DFT results

With PBEsol, we obtain for the (100) surface of CaMnSb2 in P4/nmm (4.3 Å film) (remark: not the ground state) an E_surf of 0.69 J/m².

With HSE06, we obtain for AsCoMg (010) in Pnma (7.9 Å slab) (remark: doubtful: it includes the strain energy of another functional's geometry) an E_surf of 1.16 J/m².

Calculations on uranium monoantimonide (001) in Fm-3m (9.1 Å slab) with PBEsol+SOC yield an E_surf of 0.88 J/m².

Calculations on Co2Cu3Pt2 (001) in C2/m (11.9 Å slab) with r2SCAN yield an E_surf of 1.95 J/m².

Calculations on Pd6SiZn (100) in I4/mmm (6.1 Å slab) with HSE06 (remark: doubtful: it includes the strain energy of another functional's geometry) yield an E_surf of 1.30 J/m².

Calculations on BaGa3Mg (100) in I-4m2 (13.5 Å slab) with PET-OMAD-S (machine-learned potential) yield an E_surf of 0.69 J/m².

Calculations on the (100) surface of Ba3Pd7In2 in C2/m (9.4 Å film) with HSE06 (remark: doubtful: it includes the strain energy of another functional's geometry) yield an E_surf of 0.81 J/m².

With HSE06, we obtain for the (100) surface of Y2Co2Zn in Immm (6.1 Å film) (remark: doubtful: it includes the strain energy of another functional's geometry) an E_surf of 1.49 J/m².

Calculations on Cu3Pt4W (100) in I4/mmm (9.7 Å slab) with r2SCAN yield an E_surf of 2.26 J/m².

Calculations on Ag3Mg4Rh2 (10-10) in P-3m1 (11.5 Å slab) with LDA (remark: doubtful: it includes the strain energy of another functional's geometry) yield an E_surf of 1.79 J/m².

Calculations on Au5Cu (110) in P4/mmm (8.1 Å slab) with HSE06 (remark: doubtful: it includes the strain energy of another functional's geometry) yield an E_surf of 1.01 J/m².

Calculations on MgRu2Sn2 (100) in P4/mbm (3.7 Å slab) with PBEsol yield an E_surf of 1.77 J/m².

Calculations on BaMo3Te3 (0001) in P63/m (11.4 Å slab) with r2SCAN+D3(BJ) yield an E_surf of 0.99 J/m².

With PET-OMat-S (machine-learned potential), we obtain for ordered Sc0.25In0.25Al0.5N (11-20) in P3m1 (5.0 Å slab) an E_surf of 1.50 J/m².

With HSE06, we obtain for Ag2GeMgSe4 (100) in I-4 (14.8 Å slab) (remark: doubtful: it includes the strain energy of another functional's geometry) an E_surf of 0.49 J/m².

Calculations on Cs2PdTe2 (100) in Immm (6.1 Å slab) with r2SCAN+rVV10 yield an E_surf of 0.58 J/m².